crystal; symmetry; theory; remark; harmonic mean of the directional hole effective masses [mₑ]
Pb2SnS2Te; P-3m1; SCAN+rVV10; doubtful; 0.095
K2HgTe2; C2/m; SG4; -; 1.017
Rb2NaIrCl6; P-3m1; r²SCAN; -; 3.025
KNa2YBr3Cl3; P1; r²SCAN; doubtful; 5.165